Simulation summary

| formula | case | theory | remark | result |
|---|---|---|---|---|
| gas-phase reaction Si(NMe2)3(OMe) → SiH(NMe2)3 + HCHO | - | PBE0-D3(BJ) | not checked against measurements | one-step activation enthalpy at 298 K 299.8 kJ/mol; activation entropy ΔS‡ at T = 298 K and p = 1 bar for a single step -19 J/(mol K) |
| the gas-phase reaction Y(iBu)3 → YH(iBu)2 + Me2C=CH2 | - | PBE0-D3(BJ) | not checked against measurements; the saddle lies below the separated products | one-step activation enthalpy at 298 K 59.0 kJ/mol; activation entropy ΔS‡ at T = 298 K and p = 1 bar for a single step 1 J/(mol K) |
| the gas-phase reaction Hf(CH3O)(MeCp)2(CH3) → Hf(HCHO)(MeCp)2 + CH4 | - | ωB97M(2)//PBE0-D3(BJ) | the same calculation in ωB97M-V missed its lab check on main-group barriers | ΔH‡(298 K), single step 153.8 kJ/mol |
| gas-phase protolysis Rh(acac)(cod) + HCl → Rh(cod)Cl + Hacac | Hacac: acetylacetone (enol), acac: acetylacetonate, cod: 1,5-cyclooctadiene | r2SCAN-D4//ωB97X-D3(BJ) | the same calculation in ωB97M-V missed its lab check on activation energies; the saddle lies below the separated products | activation enthalpy at 298 K relative to the separated reactants on the singlet surface 11.2 kJ/mol |
| the gas-phase reaction Al(iPr)3 + NH3 → Al(iPr)2(NH2) + C3H8 | - | PBE0-D3(BJ) | not checked against measurements; the barrier from the reactants' complex may be much higher | single-step enthalpy barrier at 298 K from separated reactants -11.6 kJ/mol; activation entropy at 298 K and 1 bar for a single step, relative to separated reactants -169 J/(mol K) |
| gas-phase reaction Hf(N(CH3)2)3Cp + SiH3NHSiH3 → Hf(N(SiH3)2)(N(CH3)2)2Cp + HN(CH3)2 | second reactant: a molecular model of an imide bridge; surface modeled: silicon nitride | r2SCAN-D4//ωB97X-D3(BJ) | not checked against measurements | activation enthalpy at 298 K relative to the separated reactants on the singlet surface 7.7 kJ/mol |
| gas-phase formation of TiBr3Cl and HBr from TiBr4 and HCl by protonolysis | - | PBE0-D3(BJ)//ωB97X-D3(BJ) | the same calculation in ωB97M-V missed its lab check on activation energies | activation enthalpy at 298 K relative to the separated reactants on the singlet surface 42.4 kJ/mol |
| gas-phase reaction Zr(NEt2)4 + H2S → Zr(NEt2)3(SH) + HNEt2 | - | ωB97M-V//PBE0-D3(BJ) | not checked against measurements; the barrier from the reactants' complex may be much higher | single-step enthalpy barrier at 298 K from separated reactants 4.9 kJ/mol; ΔG‡ (298 K, 1 bar), one step, relative to separated reactants 56 kJ/mol; ΔG‡ (500 K, 1 bar), one step, relative to separated reactants 91 kJ/mol; ΔG‡ (700 K, 1 bar), one step, relative to separated reactants 126 kJ/mol |
| addition reaction MoOF4 + N2H4 → Mo(NH2NH)(OH)F4 in the gas phase | - | ωB97M-V//ωB97X-D3(BJ) | not checked against measurements | activation enthalpy at 298 K relative to the separated reactants on the singlet surface 63.1 kJ/mol |
| gas-phase formation of Sn(CH3O)Cl3 and HCl from SnCl4 and CH3OH by protonolysis | - | ωB97M-V//ωB97X-D3(BJ) | this method missed its lab check on activation energies; the saddle lies below the separated products | activation enthalpy at 298 K relative to the separated reactants on the singlet surface 46.8 kJ/mol |
| the gas-phase reaction PdCp2 + H2O → PdCp(OH) + CpH | - | ωB97M-V//PBE0-D3(BJ) | not checked against measurements; the saddle lies below the separated products; a ground state's spin is unsure; the barrier from the reactants' complex may be much higher | single-step enthalpy barrier at 298 K from separated reactants 121.9 kJ/mol; ΔG‡ (298 K, 1 bar), one step, relative to separated reactants 162 kJ/mol; ΔG‡ (500 K, 1 bar), one step, relative to separated reactants 190 kJ/mol; ΔG‡ (700 K, 1 bar), one step, relative to separated reactants 219 kJ/mol |
| gas-phase reaction Ta((CH3)3CN)(N(CH3)2)3 → TaH((CH3)3CN)(N(CH3)2)2 + CH3NCH2 | - | r2SCAN-D4//PBE0-D3(BJ) | the same calculation in ωB97M-V missed its lab check on main-group barriers; the saddle lies below the separated products | ΔH‡(298 K), single step 182.3 kJ/mol |
| the gas-phase reaction ZnH(iBu) → ZnH2 + Me2C=CH2 | - | ωB97M(2)//PBE0-D3(BJ) | not checked against measurements | one-step activation enthalpy at 298 K 169.4 kJ/mol |
| gas-phase oxidative addition Ru(C2H5)Cp(CO) + HI → RuH(C2H5)CpI(CO) | - | r2SCAN-D4//ωB97X-D3(BJ) | the same calculation in ωB97M-V missed its lab check on activation energies | activation enthalpy at 298 K relative to the separated reactants on the singlet surface 14.5 kJ/mol |
| gas-phase reaction CH3C(CH2)OH → CH2CCH2 + H2O | - | r2SCAN-D4//PBE0-D3(BJ) | the same calculation in ωB97M-V missed its lab check on main-group barriers | ΔH‡(298 K), single step 314.0 kJ/mol |
| gas-phase reaction Hf(CH3)2Cp2 + cyclo[OSiH2OSiH2] → Hf(OSiH2OSiH2CH3)(CH3)Cp2 | second reactant: a molecular model of a siloxane ring of two Si; surface modeled: silica | PW6B95-D3(BJ)//ωB97X-D3(BJ) | not checked against measurements | activation enthalpy at 298 K relative to the separated reactants on the singlet surface -8.5 kJ/mol |
| gas-phase reaction MoOCl3 + SiH4 → Mo(O)HCl2 + SiH3Cl | - | PBE0-D3(BJ) | not checked against measurements | single-step enthalpy barrier at 298 K from separated reactants 42.0 kJ/mol; activation entropy at 298 K and 1 bar for a single step, relative to separated reactants -153 J/(mol K) |
| the gas-phase reaction SbH2(NiPr2) → SbH3 + iPrN=CMe2 | - | r2SCAN-D4//PBE0-D3(BJ) | not checked against measurements | one-step activation enthalpy at 298 K 235.0 kJ/mol |
| formation of IrH2(acac)(cod) from Ir(acac)(cod) and H2 by gas-phase oxidative addition | acac: acetylacetonate, cod: 1,5-cyclooctadiene | r2SCAN-D4//ωB97X-D3(BJ) | the same calculation in ωB97M-V missed its lab check on activation energies | activation enthalpy at 298 K relative to the separated reactants on the singlet surface 45.1 kJ/mol |
| gas-phase reaction WO2I2 + NH3 → WO2I(NH2) + HI | - | ωB97M-V//PBE0-D3(BJ) | not checked against measurements; the barrier from the reactants' complex may be much higher | single-step enthalpy barrier at 298 K from separated reactants 71.1 kJ/mol; ΔG‡ (298 K, 1 bar), one step, relative to separated reactants 114 kJ/mol; ΔG‡ (500 K, 1 bar), one step, relative to separated reactants 144 kJ/mol; ΔG‡ (700 K, 1 bar), one step, relative to separated reactants 174 kJ/mol |
| gas-phase reaction Mo(cyclo[CH2CHCHCHCHCHCH])(CO)2 + Si(NH2)4 → MoH(cyclo[CH2CHCHCHCHCHCH])(NHSi(NH2)3)(CO)2 | second reactant: a molecular model of an amino group; surface modeled: silicon nitride | PW6B95-D3(BJ)//ωB97X-D3(BJ) | not checked against measurements | activation enthalpy at 298 K relative to the separated reactants on the singlet surface 25.7 kJ/mol |
| gas-phase reaction HfCpCl3 + Si(OH)3(Si(OH)3) → Hf(Si(OH)3)CpCl2 + SiCl(OH)3 | second reactant: a molecular model of an oxygen vacancy, which is an Si-Si bond; surface modeled: silica | ωB97M-V//ωB97X-D3(BJ) | not checked against measurements; the saddle lies below the separated products; another of the model's groups binds in the highest saddle, which may lie too low; a far lower saddle may exist | activation enthalpy at 298 K relative to the separated reactants on the singlet surface 28.7 kJ/mol |
| gas-phase reaction MoCp2H2 + H2 → MoCpH3 + CpH | - | CCSD(T)//PBE0-D3(BJ) | not checked against measurements; the saddle lies below the separated products; the products need a change of spin; oxidative addition wasn't searched | single-step enthalpy barrier at 298 K from separated reactants 219.1 kJ/mol |
| the gas-phase reaction Mo(CO)5 + Si(NH2)4 → MoH(NHSi(NH2)3)(CO)5 | second reactant: a molecular model of an amino group; surface modeled: silicon nitride | r2SCAN-D4//ωB97X-D3(BJ) | not checked against measurements | activation enthalpy at 298 K relative to the separated reactants on the singlet surface 88.5 kJ/mol |